Computed values

| Crystal | System | Functional | Remark | CBM depth below vacuum [eV] |
|---|---|---|---|---|
| Sn2GeS6 | sheet, in the Sn2GeSe6 lattice | DFT-PBE | - | 5.6 |
| H4MgCdO4 | sheet, under an in-plane biaxial strain of +4% | HSE06@PBE | - | 1.5 |
| WMoSe4 | sheet, under an in-plane biaxial strain of -2% | SCAN | - | 3.7 |
| lead selenide | sheet, under an in-plane biaxial strain of +4.8% | HSE06@PBE | - | 3.3 |
| GeCrTe3 | sheet | PW91 | - | 4.6 |
| CaPb3I8 | sheet, +1.5% biaxial strain in its plane | DFT-PBE | - | 3.8 |
| WTe2 | sheet, +2% biaxial strain in its plane | HSEsol | - | 3.7 |
| InGaSSe | sheet, uniaxial ε = +1% along the shortest lattice translation | PBEsol+D3(BJ) | doubtful | 4.3 |
| indium monoselenide | sheet | DFT (LDA) | - | 4.5 |
| MnBr2 | sheet | DFT-PBEsol | not the ground state | 4.5 |
| magnesium chloride | sheet | WC | - | 1.7 |
| BiSbSeTe2 | sheet | WC | doubtful | 4.6 |
| Sn4N4Cl3Br | sheet, in the Ti4N4Cl3Br lattice | DFT-HSE06 | doubtful | 3.9 |
| PdPtSe2S2 | sheet, uniaxial ε = +2.25% along the shortest lattice translation | DFT-PBE | - | 4.4 |
| BiSb5Se3Te6 | sheet, uniaxial ε = -1.5% along the shortest lattice translation | revPBE+D3(BJ) | - | 4.1 |
| Sn2AsPCl2 | sheet | PBEsol+D3(BJ) | doubtful | 4.3 |